Computed values

Task: estimate the LDA result for LaSmN2 (P4/mmm, #123).
Answer: average DOS within approximately ±0.4 eV of the Fermi level 2.277 states/eV per atom, spin polarization around the Fermi energy 91.67 % and largest atomic spin magnetic moment 5.217 μB